DFT results

[r2SCAN + spin-orbit coupling] RhBi3 (Pnma), r2SCAN structure, axes b < a < c (remark: without dispersion, so weakly bound layers or chains may lie too far apart): product of bulk resistivity and electron mean free path for current along a, with constant mean free path = 50.0 ×10⁻¹⁶ Ω m², (ρ₀λ)_b, constant mean free path = 14.5 ×10⁻¹⁶ Ω m², ρ₀λ product along c (constant mean free path approximation) = 47.9 ×10⁻¹⁶ Ω m², resistivity × mean free path (constant MFP, based on direction-averaged conductivity) = 27.4 ×10⁻¹⁶ Ω m²
[r2SCAN + spin-orbit coupling] Ca3Ni4Ga4 (I-43m), at the r2SCAN equilibrium geometry: resistivity–mean free path product, constant-λ approximation = 23.3 ×10⁻¹⁶ Ω m²